DFT results

Si on C's site near the interface of nitrided SiO2 on the polar faces of 4H-SiC, 6.4 Å into the 4H-SiC from interface 1, the Si face, (0001), of 4H-SiC against nitrided SiO2, at a site bonded to 4 Si by HSE (remark: one site in one model; this method missed its lab check) => vertical (+1 → 0) level relative to the valence band maximum of 4H-SiC 0.78 eV, E_relax after vertical transition (+1 → 0) 0.38 eV, vertical (0 → +1) level relative to the valence band maximum of 4H-SiC 0.09 eV, E_relax after vertical transition (0 → +1) 0.31 eV, total mass-weighted displacement, +1/0 1.3 amu^½ Å